Computed values

At the LDA level, CSi₄ in No. 12 (remark: doubtful) shows a DOS near EF (about ±0.2 eV) of 0.284 states/eV per atom.
According to HSE06@PBE, the (110) surface of GeSiO4 in I41md (6.5 Å film) has a CBM depth below vacuum of 5.02 eV.
According to PBEsol, a (11-20) film of TiO (titanium monoxide) (≈8 Å thick, Ti → Si substitution at the outermost Ti sites) has a computed minimum direct band gap of 0.392 eV.
At the PBE level, a neutral H interstitial in Hf2V2GeSi in P4mm (24-atom cell) shows a DOS near EF (about ±0.4 eV) of 0.452 states/eV per atom.